formula, space group, method, unscreened plasma frequency [eV], rms Fermi velocity ⟨v_F²⟩^(1/2) [×10⁵ m/s], ρ0 × λ [×10⁻¹⁶ Ω m²], lowest plasma frequency ωp [eV], maximum Drude plasma frequency [eV], ρ0λ along the best axis [×10⁻¹⁶ Ω m²]
Mg4AuSn3, No. 123, r²SCAN, 8.29, 12.9, 9.74, 5.97, 9.23, 8.18
Ti5Au2Si2, No. 64, r²SCAN, 1.84, 1.73, 27.5, 1.24, 2.22, 20.7
PtAg2Au6, C2/m, r²SCAN, 6.97, 10.4, 10.9, 6.63, 7.34, 10.0
CaAg2Zn, No. 63, r²SCAN, 5.08, 7.43, 15.3, 4.74, 5.54, 12.5